Computed values

With DFT (r2SCAN), we obtain for an O atom (bonded to 2 Ga and 1 Zn; 3.68 Å from the defect) at an O vacancy (charge +2; the missing O was bonded to 2 Ga and 1 Zn; nearest metals Ga at 1.9 Å, Zn at 2.0 Å, Ga at 2.7 Å, Ga at 3.3 Å and Zn at 3.4 Å) in non-crystalline Ga-Zn oxide of metal composition Ga:Zn = 1:1 (remark: such values missed their lab check; a learned potential made the glass; the sign means little, as η is near 1) a C_Q (e²qQ/h) of ¹⁷O of 4.82 MHz and a η$_Q$ of 0.96.